In0.5Al0.1875Ga0.3125As/In0.1875Al0.8125As0.75Sb0.25 heterojunction, pseudomorphic on InP(001); HSE06 + spin-orbit coupling; conduction band offset ΔE_c (positive if lower in In0.5Al0.1875Ga0.3125As): 0.706 eV; valence band offset ΔE_v (positive if lower in In0.1875Al0.8125As0.75Sb0.25): -0.00571 eV; computed energy gap of In0.5Al0.1875Ga0.3125As: 0.931 eV; computed energy gap of In0.1875Al0.8125As0.75Sb0.25: 1.63 eV
TaN(10-11) (P-62m)/ZrO2(110) (Fm-3m); r²SCAN+rVV10; closest atomic contact across the interface: 1.90 Å; interfacial dipole: 1.42 eV
β-Al0.5In0.25Ga1.25O3/β-AlGa0.75In0.25O3 heterojunction, pseudomorphic on β-Ga2O3(001); a dielectric-dependent hybrid + spin-orbit coupling; conduction band offset ΔE_c (positive if lower in β-Al0.5In0.25Ga1.25O3): 0.348 eV; computed energy gap of β-Al0.5In0.25Ga1.25O3: 5.16 eV; computed energy gap of β-AlGa0.75In0.25O3: 5.71 eV
Ta3CoB5 in P-62m; the RPA on formation and cohesion (on r²SCAN's orbitals) (remark: from ferromagnetic hcp Co); formation energy E_f at the RPA level: -0.61 eV atom⁻¹
P63mc ZnO(0001)B on P-3m1 HfSe2(0001), fit 2; r²SCAN+rVV10; work of separation: 0.627 J/m2; closest atomic contact across the interface: 2.39 Å
Al13Ti3O21 in No. 147; r2SCAN; E_f: -3.1 eV atom⁻¹
MgWO4(010) (P2/c) with a Co(10-11) (P63/mmc) overlayer; r²SCAN+rVV10 with HSE06 band edges (remark: this method failed a lab check: a barrier's change between two metals on one substrate); n-type Schottky barrier: 0.499 eV; p-type Schottky barrier: 4.31 eV
C2/m Ta2Te3(20-1) on F-43m ZnS(100); r²SCAN+rVV10 with HSE06 band edges (remark: this method failed a lab check: a barrier's change between two metals on one substrate); n-type Schottky barrier: 2.50 eV; p-type Schottky barrier: 0.899 eV
PtCoO2(0001) (R-3m)/Nb4O5(100) (P42/nmc); r²SCAN+rVV10; work of separation: 5.29 J/m2; closest atomic contact across the interface: 2.12 Å; CPD: 1.03 eV
Fm-3m BaO(100) on Fm-3m RbF(100); r²SCAN+rVV10; work of separation: 0.713 J/m2; closest atomic contact across the interface: 2.79 Å; interfacial dipole: 0.720 eV
ScSi(111) (Cmcm)/NbGa3(112) (I4/mmm); r²SCAN+rVV10; work of separation: 2.36 J/m2; closest atomic contact across the interface: 2.51 Å; CPD: -0.213 eV
CaTe(100) (Fm-3m) deposited on LaBr3(11-20) (P63/m); r²SCAN+rVV10 with HSE06 band edges; valence band offset ΔE_v (positive if lower in LaBr3): 2.43 eV; conduction band offset ΔE_c (positive if lower in LaBr3): 0.0555 eV